Calculated properties

- InGaZnO4 (amorphous, low density, 5.24 g/cm³), Zn atom (with a share of the trapped electrons; neighbours O at 2.01, 2.18 and 2.45 Å; nearest metal Ga at 2.50 Å; 1.44 Å from the defect) at an O vacancy (charge 0; the missing O was bonded to 2 Ga and 1 Zn; nearest metals Zn at 1.4 Å, Ga at 1.7 Å, Ga at 2.8 Å, Ga at 3.6 Å and In at 3.7 Å): LAK ΔSCF on r2SCAN geometries (remark: not checked against measurements; a learned potential made the glass) Zn 2p core-level binding energy shift relative to the Zn average in the defect-free film 0.72 eV